## WMoIrCo (Pmmm), +2.4% biaxial strain in the (001) plane, other dimensions held
PET-OMat-S (machine-learned potential) results
lowest optical phonon at the zone centre (negative if imaginary): 102.7 cm⁻¹

## SmSb2O4Br (P4/mmm)
PBEsol results
lowest optical phonon at the zone centre (negative if imaginary): 67.88 cm⁻¹